GGA-PBEsol run on PbHg3STe3 in Pmm2 finished: formation enthalpy = -0.14 eV/atom
SCAN run on NbPd in P4/nmm finished: formation enthalpy = -0.34 eV/atom
DFT-LDA run on HF3 in P21/m (remark: doubtful: it relaxed to a cell whose proportions differ from the given one's by over 8%) finished: formation enthalpy = -0.93 eV/atom
GGA-PBEsol run on Ba4Mg3Li in P4/mmm finished: formation enthalpy = -0.05 eV/atom
GGA-PBEsol run on HfNbSiGe in P21/m finished: formation enthalpy = -0.65 eV/atom
GGA-PBEsol run on Ta2WSiC4 in P3m1 finished: formation enthalpy = 0.20 eV/atom
PET-MAD-S 1.6+D3(BJ) (machine-learned potential) run on GaSeS in P-1 finished: formation enthalpy = -0.60 eV/atom
LAK run on Zn2Ga3AlIn2 in Immm (remark: doubtful: it includes the strain energy of another functional's geometry) finished: formation enthalpy = 0.20 eV/atom
GGA-PBEsol run on Cd2Be4Se3Te3 in P3m1 finished: formation enthalpy = -0.42 eV/atom
HSE06 hybrid DFT run on CdIn4Sb4S in R3m (remark: doubtful: it includes the strain energy of another functional's geometry) finished: formation enthalpy = -0.30 eV/atom
r2SCAN+rVV10 run on GeBiTe3 in P21/m finished: formation enthalpy = -0.10 eV/atom
HSE06 hybrid DFT run on MnFeCo20Ni2 in Amm2 (remark: doubtful: it includes the strain energy of another functional's geometry) finished: formation enthalpy = 0.05 eV/atom
RPA@r2SCAN run on CsBiTe2 in R3m (remark: doubtful: it includes the strain energy of another functional's geometry) finished: formation enthalpy = -0.70 eV/atom
N12 run on MgLi2SiS4 in I-42m finished: formation enthalpy = -1.07 eV/atom
GGA-PBEsol run on AuAg2Sn4 in C2/m finished: formation enthalpy = -0.09 eV/atom
DFT-LDA run on calcium tungsten oxide in I41/a (remark: doubtful: it includes the strain energy of another functional's geometry) finished: formation enthalpy = -2.98 eV/atom [lab value: formation enthalpy -392.5 kcal/mol (298 K)]
DFT-LDA run on NiPtCuAl5 in P4mm (remark: doubtful: it includes the strain energy of another functional's geometry) finished: formation enthalpy = -0.46 eV/atom
GGA-PBEsol run on Ag2InBi3 in Amm2 finished: formation enthalpy = 0.09 eV/atom
GGA-PBEsol run on AgPdAu2In in P3m1 finished: formation enthalpy = -0.12 eV/atom
rSCAN run on Cs2WBr4I2 in I4/mmm (remark: doubtful: it includes the strain energy of another functional's geometry) finished: formation enthalpy = -1.19 eV/atom
GGA-PBEsol run on dicalcium stannate in Pnma finished: formation enthalpy = -2.48 eV/atom
r2SCAN meta-GGA run on PbVO2H in P4/mmm finished: formation enthalpy = -1.41 eV/atom
HSE06 hybrid DFT run on SrCuOF in P4/nmm (remark: doubtful: it includes the strain energy of another functional's geometry) finished: formation enthalpy = -2.13 eV/atom
MACE-MPA-0 (machine-learned potential) run on NaAlAsH in P63mc finished: formation enthalpy = -0.46 eV/atom
GAM run on BaVF6 in R-3 (remark: doubtful) finished: formation enthalpy = -3.27 eV/atom
r2SCAN meta-GGA run on Ba4CdO5 in I4/m finished: formation enthalpy = -2.40 eV/atom
r2SCAN meta-GGA run on Co5PtAl6 in Cmmm finished: formation enthalpy = -0.65 eV/atom
r2SCAN meta-GGA run on MoPt3 in P63/mmc finished: formation enthalpy = -0.25 eV/atom
MACE-MPA-0 (machine-learned potential) run on Pb2YNbO6 in C2/m finished: formation enthalpy = -2.40 eV/atom
GGA-PBEsol run on ZrTiV3Ir in R3m finished: formation enthalpy = -0.41 eV/atom
SevenNet-0 (machine-learned potential) run on GdY3Ga4O12 in Pm finished: formation enthalpy = -2.73 eV/atom
HSE06 hybrid DFT run on TiSnS2Se2 in C2/m (remark: doubtful: it includes the strain energy of another functional's geometry) finished: formation enthalpy = -0.81 eV/atom